Calculated properties

[DFT-HSE06] MgPdZn2 (P4/mmm): DOS within ~0.2 eV of EF = 0.251 states/eV per atom, mean carrier speed at the Fermi energy = 12.31 10⁵ m/s
[DFT-HSE06] TiPdNiGa (F-43m): lowest ω_opt(Γ) (< 0 if imaginary) = 65.24 1/cm